First-principles data

zirconium titanium germanide ZrTi3Ge2 (I4mm), (100) surface, slab thickness = 5.6 Å | GGA-PBEsol | vacuum work function 3.80 eV
Ti3CuAl2 intermetallic (P2/m) | vdW-DF3-opt2 | mean density of states in a window of roughly ±0.4 eV centred on EF 0.977 states/eV per atom
AlGa3P2As2 (P-1) | GGA-PBEsol | formation energy per atom -0.22 eV/atom
Ta5Mn intermetallic (Cmmm) | LDA (remark: doubtful: it includes the strain energy of another functional's geometry) | formation energy per atom 0.01 eV/atom
sodium barium nickel oxide NaBa2Ni3O6 (Fmmm) | HSE (remark: doubtful) | calculated largest energy gap near the Fermi level 1.748 eV
Cu3Au3Ag2In6Sn2 (Fmm2) | SG4 | calculated band gap Eg 0.00 eV
rhodium silicide RhSi2 (C2/m) | GGA-PBEsol | mean density of states in a window of roughly ±0.4 eV centred on EF 0.277 states/eV per atom
Ga3Al2As3Sb2 (Cm) | HSE | calculated direct gap Eg,dir 1.384 eV
gold cobalt sulfide AuCoS2 (P6_3/mmc), (11-20) surface, slab thickness = 8.3 Å | r²SCAN | γ_surf 0.89 J/m²
MnPt4Ni5 intermetallic (P4/m), (101) surface, slab thickness = 9.2 Å | r²SCAN | γ_surf 2.26 J/m²
La8SbPTe6 (C2/m) | PET-MAD-S 1.6 (machine-learned potential) | transverse elastic wave velocity in the polycrystal 2.063 km s⁻¹ | Debye temperature from elastic constants 213.2 K
calcium manganese fluoride CaMnF6 (C2/m) | optPBE-vdW | largest atomic spin magnetic moment 2.661 Bohr magnetons